Simulation summary

DFT (PBEsol) predicts that rhombohedral V2Mo2C3 (R3m) (pressure: 16 GPa) has a DOS near E_F (about ±0.2 eV) of 0.544 states/eV per atom.
hybrid DFT (HSE06) gives PtTiGeSi (P4mm) a DOS near E_F (about ±0.2 eV) of 0.540 states/eV per atom, an average v_F of 5.068 10⁵ m/s, a modulus of rigidity (Hill average) of 55.70 GPa, a Young's modulus (Voigt–Reuss–Hill average) of 149.3 GPa, an elastic stiffness c11 of 173.3 GPa and an elastic stiffness c12 of 139.3 GPa.
TPSS predicts that trigonal Hg5SrP4 (P-3m1) has a DOS near E_F (about ±0.2 eV) of 0.247 states/eV per atom.
DFT (PBEsol) gives WAu5 (Cmmm) a DOS near E_F (about ±0.2 eV) of 0.807 states/eV per atom.
DFT (PBEsol) predicts that trigonal Bi2TaHf3As2 (P3m1) has a DOS near E_F (about ±0.2 eV) of 0.365 states/eV per atom, a modulus of rigidity (Hill average) of 56.71 GPa, a Young's modulus (Voigt–Reuss–Hill average) of 147.0 GPa, an elastic stiffness c11 of 163.2 GPa, an elastic stiffness c12 of 91.04 GPa and an elastic stiffness c13 of 98.80 GPa.
r²SCAN+rVV10 predicts that orthorhombic V2ZrC2 (Immm) has a DOS near E_F (about ±0.2 eV) of 0.366 states/eV per atom.
GAM gives trigonal V3S2Te4 (P3m1) (in the Nb3S2Te4 lattice) a DOS near E_F (about ±0.2 eV) of 0.342 states/eV per atom, a spin polarization near E_F of 14.59 % and a largest on-site spin moment of 1.641 μ_B.
DFT (PBEsol) gives cubic HfLa (Pm-3m) (remark: doubtful) a DOS near E_F (about ±0.2 eV) of 1.321 states/eV per atom and an average v_F of 3.113 10⁵ m/s.
DFT (PBEsol) predicts that tetragonal GaY4Mg3 (P4/mmm) (+4.5% equibiaxial strain in (001), other strain components zero) has a DOS near E_F (about ±0.2 eV) of 1.060 states/eV per atom, a strain-induced change in total energy of 30.75 meV atom⁻¹ and an average in-plane stress (tensile positive) of 4.047 GPa.
vdW-DF-C09 predicts that Ta2WB6 (R-3m) has a DOS near E_F (about ±0.2 eV) of 0.362 states/eV per atom.
BLYP predicts that tetragonal W4Nb5 (I4/mmm) ((001) plane strained biaxially by -0.5%) has a DOS near E_F (about ±0.2 eV) of 0.717 states/eV per atom.
revTPSS gives Na5CuN2 (I4/mmm) (+1% uniaxial strain along [001]) a DOS near E_F (about ±0.2 eV) of 0.433 states/eV per atom.